First-principles data

PBEsol + Landauer transport run on H (interstitial) at a grain boundary in NiAl (CsCl prototype, symmetric tilt, Σ5 (210)[001]), with 1.36 solute atoms per square nanometre (remark: the same calculation in r2SCAN missed its lab check on pure metals' clean boundaries; may not be converged) finished: RA_doped − RA_clean = 0.017 fΩ m², area-specific resistance = 0.800 fΩ m², mean electron reflectance = 45.0 %, Landauer–Büttiker conductance per unit area = 0.5627 ×10¹⁵ S/m²
r2SCAN + Landauer transport run on P impurity at the hcp Ru (112̄3)[11̄00] symmetric tilt GB, sitting substitutionally on Ru positions, solute excess counted as 3.63 solute atoms per nm² (remark: this method missed its lab check on pure metals' clean boundaries; the solute changed the boundary's structure; may not be converged) finished: RA_doped − RA_clean = 0.21 fΩ m², area-specific resistance = 0.860 fΩ m², mean electron reflectance = 59.9 %, Landauer–Büttiker conductance per unit area = 0.6973 ×10¹⁵ S/m²
PBEsol + Landauer transport run on F at the asymmetric 61.9° grain boundary (1 -5 5)/(-7 -1 1) (Σ17) in fluorite CoSi2, lowest configuration found in the search, areal density 3.96 solute atoms/nm² (remark: the same calculation in r2SCAN missed its lab check on pure metals' clean boundaries; the solute changed the boundary's structure; a lower structure may exist; may not be converged) finished: RA_doped − RA_clean = 0.36 fΩ m², area-specific resistance = 3.21 fΩ m², mean electron reflection probability for incidence from the (1 5̄ 5) grain = 72.2 %, mean electron reflection probability for incidence from the (7̄ 1̄ 1) grain = 72.0 %, Landauer–Büttiker conductance per unit area = 0.2243 ×10¹⁵ S/m²
r2SCAN + Landauer transport run on Ag at the Σ3 (112)[11̄0] twin (coherent, symmetric tilt) in bcc Mo, sitting substitutionally on Mo positions, solute excess counted as 2.74 solute atoms per nm² (remark: this method missed its lab check on pure metals' clean boundaries; may not be converged) finished: RA_doped − RA_clean = 0.151 fΩ m², area-specific resistance = 0.811 fΩ m², mean electron reflectance = 49.3 %, Landauer–Büttiker conductance per unit area = 0.6079 ×10¹⁵ S/m²
r2SCAN + Landauer transport run on C11b MoSi₂ bicrystal with Ni-for-Mo substitution at its (112)[11̄0] symmetric tilt boundary, with 4.89 solute atoms per square nanometre (remark: this method missed its lab check on pure metals' clean boundaries; the solute changed the boundary's structure; may not be converged; sensitive to the cell, as the crystal has few channels) finished: RA_doped − RA_clean = 31.8 fΩ m², area-specific resistance = 46.7 fΩ m², mean electron reflectance = 85.9 %, Landauer–Büttiker conductance per unit area = 0.01840 ×10¹⁵ S/m²
LAK + Landauer transport run on F at the Σ11 (113)[1-10] symmetric tilt grain boundary in fcc Rh, substituting for Rh, 8.35 solute atoms per nm² (remark: the same calculation in r2SCAN missed its lab check on pure metals' clean boundaries; the solute changed the boundary's structure) finished: RA_doped − RA_clean = 0.447 fΩ m², area-specific resistance = 0.633 fΩ m², mean electron reflectance = 60.2 %, Landauer–Büttiker conductance per unit area = 0.9500 ×10¹⁵ S/m²
r2SCAN + Landauer transport run on carbon at the symmetric [1̄11] tilt boundary Σ7 (321) of fcc copper, interstitial occupancy, solute areal density of 4.18×10¹⁴ cm⁻² (remark: this method missed its lab check on pure metals' clean boundaries; may not be converged) finished: RA_doped − RA_clean = 0.386 fΩ m², area-specific resistance = 0.543 fΩ m², mean electron reflectance = 38.3 %, Landauer–Büttiker conductance per unit area = 0.7053 ×10¹⁵ S/m²
LAK + Landauer transport run on F at the 52.2° Σ75 (3 4̄ 0)/(2 1̄1 10) asymmetric GB in bcc W, lowest configuration found in the search, areal density 2.66 solute atoms/nm² (remark: the same calculation in r2SCAN missed its lab check on pure metals' clean boundaries; the solute changed the boundary's structure) finished: RA_doped − RA_clean = 0.020 fΩ m², area-specific resistance = 2.02 fΩ m², mean electron reflection probability for incidence from the (3 4̄ 0) grain = 59.0 %, mean electron reflection probability for incidence from the (2 1̄1 10) grain = 58.8 %, Landauer–Büttiker conductance per unit area = 0.2913 ×10¹⁵ S/m²
r2SCAN + Landauer transport run on substitutional Ti (on Si) at the (101) twin interface in Strukturbericht C54 TiSi₂, 2.49 solute atoms nm⁻², cell setting with a shortest and c longest (remark: this method missed its lab check on pure metals' clean boundaries; may not be converged) finished: RA_doped − RA_clean = 1.34 fΩ m², area-specific resistance = 2.32 fΩ m², mean electron reflectance = 59.9 %, Landauer–Büttiker conductance per unit area = 0.2582 ×10¹⁵ S/m²
LDA + Landauer transport run on Ni_Al at the Σ5(310)[001] STGB in RuAl (CsCl structure), with 3.55 solute atoms per square nanometre (remark: the same calculation in r2SCAN missed its lab check on pure metals' clean boundaries; what a magnetic solute adds depends strongly on the functional; the functionals differ on the solute's moment; may not be converged; its magnetic state is unsure) finished: RA_doped − RA_clean = 0.080 fΩ m², area-specific resistance = 2.30 fΩ m², mean electron reflectance = 75.2 %, Landauer–Büttiker conductance per unit area = 0.3264 ×10¹⁵ S/m²
LAK + Landauer transport run on Cu at the Σ5 (210)[001] symmetric tilt grain boundary of Ir (fcc), sitting substitutionally on Ir positions, solute excess counted as 3.03 solute atoms per nm² (remark: the same calculation in r2SCAN missed its lab check on pure metals' clean boundaries; may not be converged) finished: RA_doped − RA_clean = 0.301 fΩ m², area-specific resistance = 0.786 fΩ m², mean electron reflectance = 61.3 %, Landauer–Büttiker conductance per unit area = 0.7804 ×10¹⁵ S/m²
r2SCAN + Landauer transport run on interstitial C at the Σ3 (112)[1-10] symmetric tilt grain boundary in L12 Al3Sc, 1.22 solute atoms per nm² (remark: this method missed its lab check on pure metals' clean boundaries; may not be converged) finished: RA_doped − RA_clean = 0.11 fΩ m², area-specific resistance = 1.89 fΩ m², mean electron reflectance = 51.5 %, Landauer–Büttiker conductance per unit area = 0.2724 ×10¹⁵ S/m²
PBEsol + Landauer transport run on Zn replacing Ni at a (110) twin boundary in NiSi (MnP-type), with 2.94 solute atoms per square nanometre (remark: the same calculation in r2SCAN missed its lab check on pure metals' clean boundaries; the solute changed the boundary's structure; may not be converged) finished: RA_doped − RA_clean = -0.020 fΩ m², area-specific resistance = 1.12 fΩ m², mean electron reflectance = 40.9 %, Landauer–Büttiker conductance per unit area = 0.3640 ×10¹⁵ S/m²